* Ta₂MoGe₂Si₄ [C2, No. 5], 6 GPa: PET-OMat-S (machine-learned potential) volume per atom 14.4 A^3/atom
* Sn2TiS4Se2 [P3m1]: r2SCAN+D3(BJ) calculated minimum direct energy gap 0.504 eV
* V₄Re [I4/m, No. 87]: DFT (PBEsol) mean density of states in a window of roughly ±0.2 eV centred on E_F 1.082 states/eV per atom
* ZrIrSi [P-62m, No. 189]: r2SCAN meta-GGA volume per atom 16.6 A^3/atom